Calculated properties

Within PBE0-D3(BJ), the gas-phase reaction P(SH)3 → P(SH)2 + SH is found to have a P-S bond distance to the departing ligand in the reactant complex of 2.123 angstrom, a total Mayer-Wiberg bond order to the leaving ligand of 0.98, a relaxed force constant (1/compliance constant) of the scissile bond of 216 N/m, a sum of Bader atomic charges over the leaving ligand in the reactant of -0.32 e and an unrelaxed electronic dissociation energy of 270 kJ mol⁻¹.